First-principles data

Cs2CdAsH [P21/m, No. 11] by GGA-PBEsol → formation energy -0.32 eV/atom
Mg2CdSe3 [Cc, No. 9] by HSE → formation energy -1.20 eV/atom
ScSb3Se4Te2 [Pm, No. 6], two-dimensional (2D) nanosheet, 1 layer thick by r²SCAN+D3(BJ) → formation energy -0.58 eV/atom
Rb2CaZn2Se4 [C2/m, No. 12] by r²SCAN → formation energy -1.39 eV/atom
Hf4ZrSTe9 [Cm, No. 8], two-dimensional (2D) nanosheet, 1 layer thick by rVV10 → formation energy -0.75 eV/atom
CaIn2SnBi2 [Pmc21] by GGA-PBEsol → formation energy -0.24 eV/atom
HfNb3Mo2N6 [P3m1] by r²SCAN → formation energy -1.00 eV/atom
Y3Rh2Au3 [P-62m, No. 189] by GGA-PBEsol → formation energy -0.82 eV/atom
CdZnSn2As4 [I-4, No. 82] by PET-MAD-S 1.6 (machine-learned potential) → formation energy -0.22 eV/atom
Rb2PbSn2Se4 [C2/m, No. 12] by DFT-LDA (remark: doubtful: it includes the strain energy of another functional's geometry) → formation energy -0.77 eV/atom
SrNiIn [Pnma, No. 62] by GGA-PBEsol → formation energy -0.25 eV/atom
NdAgSn [P63mc, No. 186] by MS1 (remark: doubtful: it includes the strain energy of another functional's geometry) → formation energy -0.61 eV/atom